1. TaCo4Al5 intermetallic (P4/mmm): r2SCAN electrical resistivity at 300 K 11.0 μΩ-cm
2. CaRu2Sb2 (calcium ruthenium antimonide) (I4/mmm): r2SCAN electrical resistivity at 300 K 23.0 μΩ-cm
3. TiVNb2N2 (titanium vanadium niobium nitride) (Imm2), with the lattice vectors of TiVMo2N2: r2SCAN electrical resistivity at 300 K 48.9 μΩ-cm
4. LaScNi2Ga2 intermetallic (P-3m1): PBEsol electrical resistivity at 300 K 56.2 μΩ-cm
5. Ru2CaSiP (I4mm), with the lattice vectors of SrRu2SiP: PBEsol electrical resistivity at 300 K 25.5 μΩ-cm
6. YRhAuAg intermetallic (Pmmm): PBEsol electrical resistivity at 300 K 7.0 μΩ-cm
7. ZrVW2 intermetallic (P4/mmm): PBEsol electrical resistivity at 300 K 22.1 μΩ-cm
8. CaYGaSi (Amm2): PBEsol electrical resistivity at 300 K 61.7 μΩ-cm